Computed values

* Al1 Br2 Li1 Se1 [C222]: r²SCAN mass density 3.14 g cm⁻³, energy relative to the most stable decomposition products 9 meV per atom, E_coh per atom 3.45 eV/atom
* B4 Pt1 Ta4 [Pmmn]: GGA-PBE mass density 14.99 g cm⁻³, energy relative to the most stable decomposition products 9 meV per atom, E_coh per atom 7.79 eV/atom, DOS(EF) 0.27 per eV per atom
* Al8 Fe4 Ni1 [R-3m]: r²SCAN mass density 4.28 g cm⁻³, energy relative to the most stable decomposition products 113 meV per atom, E_coh per atom 4.22 eV/atom, DOS(EF) 0.33 per eV per atom
* Cl6 Ge2 K1 Rb1 [P21]: r²SCAN+rVV10 mass density 2.89 g cm⁻³, energy relative to the most stable decomposition products 10 meV per atom, E_coh per atom 3.32 eV/atom